Simulation summary

Q: What does ωB97M-V/SMD//B3LYP-D4 with no outer waters give for aqueous [BiCl2(H2O)6]⁺ (dodecahedral, singlet)?
A: The bond order between bismuth and chlorine from Wiberg analysis is 0.58, the lowest Bi–OH2 Wiberg bond index is 0.13 and the maximum bismuth–water bond order (Wiberg) is 0.21.